compound; symmetry; method; result
NaAuIn2; Cmcm; r²SCAN; "Drude plasma frequency calculated with r2SCAN 4.86 eV; electrical resistivity of a square nanowire 8 nm wide at room temperature (r2SCAN) 35.2 μΩ·cm; phonon-limited resistivity at 77 K from the Ziman formula (r2SCAN) 3.90 μΩ·cm; r2SCAN Drude scattering time τ at room temperature 11.2 fs; temperature coefficient of resistivity (TCR) due to electron-phonon scattering at room temperature, calculated with r2SCAN 0.343 % per K; ratio of the largest to the smallest principal resistivity calculated with r2SCAN 2.09"
Ti3ZnN2; P6_3/mmc; r²SCAN; "Drude plasma frequency calculated with r2SCAN 2.59 eV; electrical resistivity of a square nanowire 8 nm wide at room temperature (r2SCAN) 75.6 μΩ·cm; phonon-limited resistivity at 77 K from the Ziman formula (r2SCAN) 5.59 μΩ·cm; r2SCAN Drude scattering time τ at room temperature 14.6 fs; temperature coefficient of resistivity (TCR) due to electron-phonon scattering at room temperature, calculated with r2SCAN 0.418 % per K; electrical resistivity anisotropy ratio (max/min) 1.16"